* CeNpSe2S (Cmcm, No. 63): r2SCAN+rVV10 size of the spin moment per cerium atom with spin-orbit interaction included 1.02 μ_B, size of the spin moment per neptunium atom with spin-orbit interaction included 3.44 μ_B, net spin moment with SOC 4.86 μB per formula unit
* Ti3O5 (P1, No. 1): r2SCAN+U C44 76.4 GPa, C55 71.1 GPa, C66 34.3 GPa, C14 -11.2 GPa, C15 5.2 GPa, C16 -3.0 GPa
* TiV2S4 (C2/m, No. 12): DFT-r2SCAN bulk resistivity times mean free path along the axis where the product is largest 394 ×10⁻¹⁶ Ω m²
* Tl2AcScTe4 (P2/m, No. 10): DFT-r2SCAN r2SCAN E_g w/o SOC 0.56 eV
* RbAl2Br8 (C2/m, No. 12): r2SCAN+rVV10 CIELAB lightness L* 35, redness (a*) 25, CIE 1976 b* coordinate 10, C*_ab 27
* YNb2Mn9 (C2/m, No. 12): DFT-r2SCAN bulk resistivity times mean free path along the axis where the product is largest 89.1 ×10⁻¹⁶ Ω m²
* C20H26N10O14 (P-1, No. 2): r2SCAN+rVV10 shifted to the HSE06 gap refractive index n at 15° from [100] (λ = 589 nm) 1.59, refractive index at 589 nm nearly normal to the ac plane 2.07, n (λ = 589 nm, E at 22° to c) 2.25
* La6Bi2As3Te (C2/m): r2SCAN+rVV10 DOS(E_F) 0.23 per eV per atom
* Y3Pt2Ga9 (Immm, No. 71): DFT-r2SCAN imaginary part of the interband dielectric function at 0.5 eV 35, imaginary part of the interband dielectric function at 0.75 eV 30, imaginary part of the interband dielectric function at 1 eV 33, imaginary part of the interband dielectric function at 1.25 eV 32, imaginary part of the interband dielectric function at 1.5 eV 28, imaginary part of the interband dielectric function at 2 eV 24
* Li3SmBi2 (P-3m1, No. 164): DFT-r2SCAN imaginary part of the interband dielectric function at 3 eV 14, imaginary part of the interband dielectric function at 5 eV 10
* Ba2Ag3ZnIn4 (P-4m2, No. 115): DFT-r2SCAN E_form -0.36 eV per atom
* Li2Fe3SbO8 (P63mc, No. 186): r2SCAN+U average volume per atom 10.5 A^3/atom
* MnCu2Zn (Fm-3m): DFT-r2SCAN unscreened Drude plasma frequency ħω_p 7.80 eV, energy of the lowest plasmon mode 13.73 eV, Q_LSP (−ε′/ε″) at 633 nm 2.2, solar absorptance of an opaque sample 27 %, daylight transmission at 10 nm thickness 54 %, mean imaginary part of the interband dielectric function from 800 to 2500 nm 15
* TaNb3Se2 (C2/m): DFT-r2SCAN CIELAB lightness L* 77, redness (a*) 1, CIE 1976 b* coordinate 2, C*_ab 3
* Cr(SO4)2 (C2/m, No. 12): r2SCAN+U+rVV10 average Bader volume of Cr 7.5 Å³, average Bader volume of S 3.6 Å³, average Bader volume of O 15.0 Å³
* ErPd2Si (Pnma, No. 62): DFT-r2SCAN E_form -1.03 eV per atom
* Ba2GeO4 (P21/c): r2SCAN shifted to the HSE06 gap refractive index n at 20° from [100] (λ = 589 nm) 1.74, refractive index along the b axis at 589 nm 1.77, n (λ = 589 nm, E at 25° to c) 1.77; vs expt.: Ba2GeO4 (orthorhombic, Pnma): refractive index 1.83 (at 589 nm, least principal value)
* HfZr2NiRh2Al3 (Amm2): DFT-r2SCAN Hf 5d electron count per atom (filled states) 2.9, hafnium 5d band centre (filled states only, Fermi level at zero) -2.66 eV, Zr 4d electron count per atom (filled states) 3.0, zirconium 4d band centre (filled states only, Fermi level at zero) -2.49 eV, Ni 3d electron count per atom (filled states) 8.9, nickel 3d band centre (filled states only, Fermi level at zero) -2.30 eV
* Co2RhTe6 (C2/m): DFT-r2SCAN cobalt electric field gradient (V_zz) 1.39 ×10²¹ V/m², EFG asymmetry parameter η at the Co site 0.46, magnitude of C_Q(Co) 14.1 MHz, maximum cobalt nuclear quadrupole resonance (NQR) frequency 2.96 MHz, rhodium electric field gradient (V_zz) -3.34 ×10²¹ V/m², EFG asymmetry parameter η at the Rh site 0.85
* Ag3CuSe2 (Ibam, No. 72): r2SCAN shifted to the HSE06 gap n_∞ 3.20, electronic dielectric constant 10.2, index of refraction at 589 nm 3.97, long-wavelength refractive-index anisotropy 0.421, birefringence Δn at 589 nm 0.813, direct absorption onset at α = 1 μm⁻¹ 1.66 eV
* HgCdGeO4 (Cmcm, No. 63): DFT-r2SCAN electron effective mass for density of states calculations 0.28 m_e, effective density of states at the conduction band edge at room temperature 3.7e+18 cm^-3, energy of the next conduction band above the lowest one 2.41 eV, hole mass 2.1 m_e, hole DOS effective mass 2.5 m_e, effective density of states in the valence band at room temperature 9.8e+19 cm^-3
* MgPt2Sn2 (Pmmn): DFT-r2SCAN Pt 5d projected DOS at the Fermi level (states/eV per Pt atom) 0.21, Sn 5s projected DOS at the Fermi level (states/eV per Sn atom) 0.069, Sn 5p projected DOS at the Fermi level (states/eV per Sn atom) 0.31
* Pu(BH4)2 (R-3m, No. 166): DFT-r2SCAN Pu 6d electron count per atom (filled states) 1.3, plutonium 6d band centre (filled states only, Fermi level at zero) -7.64 eV, Pu 5f electron count per atom (filled states) 5.9, plutonium 5f band centre (filled states only, Fermi level at zero) -0.71 eV, B 2p electron count per atom (filled states) 2.6, boron 2p band centre (filled states only, Fermi level at zero) -6.47 eV
* NiPdGa (P4/nmm, No. 129): DFT-r2SCAN Ga 4p electron count per atom (filled states) 2.3, gallium 4p band centre (filled states only, Fermi level at zero) -3.61 eV
* Ca2Rh4PtB4 (Fmmm, No. 69): DFT-r2SCAN real part of the dielectric constant at a wavelength of 633 nm -4.0, optical dielectric constant (imaginary part, 633 nm) 20
* CaLa4Ru2 (P21/m, No. 11): DFT-r2SCAN net spin moment 0.08 Bohr magnetons per atom
* Pb2ZnF6 (P42/ncm, No. 138): r2SCAN shifted to the HSE06 gap with spin–orbit coupling n_o(589 nm) 1.80, RI at 589 nm (along c) 1.78
* NbPd3Al2 (P4/mmm, No. 123): DFT-r2SCAN imaginary part of the interband dielectric function at 3 eV 9.5, imaginary part of the interband dielectric function at 5 eV 9.2
* AgBF4 (Pnma, No. 62): DFT-HSE06 computed E_g (direct) 5.36 eV, computed energy gap including spin-orbit interaction 5.23 eV, computed direct gap E_g,dir with spin-orbit coupling included 5.23 eV
* LiBF4 (P3121, No. 152): DFT-HSE06 computed E_g (direct) 10.88 eV, computed energy gap including spin-orbit interaction 10.84 eV
* Zr4Au3 (I4/mmm, No. 139): DFT-r2SCAN modulus of rigidity (G) 53.2 GPa, Young's modulus 141 GPa, transverse contraction ratio 0.32, density 11.1 g/cm^3, bulk modulus −V(∂P/∂V) 130 GPa, universal elastic anisotropy index 0.56
* Pd5PtZn6 (Immm, No. 71): DFT-r2SCAN Pd 4d projected DOS at the Fermi level (states/eV per Pd atom) 0.19, Pt 5d projected DOS at the Fermi level (states/eV per Pt atom) 0.22, Zn 3d projected DOS at the Fermi level (states/eV per Zn atom) 0.007